Simulation summary

We ran MACE-MPA-0 (machine-learned potential) on Y$_5$ScIr$_3$Pd$_3$ (Imm2, no. 44) (remark: without LO-TO splitting) and found that its highest optical phonon frequency at Γ is 195 cm⁻¹.
We ran PET-OMat-S (machine-learned potential) on Zr3In2Ga (P4/mmm) (remark: without LO-TO splitting) and found that its highest optical phonon frequency at Γ is 207 cm⁻¹.